Calculations on orthorhombic In₂Al₂P₃Sb (Amm2) with PET-OMat-S (machine-learned potential) yield a formation energy per atom of -0.29 eV atom⁻¹.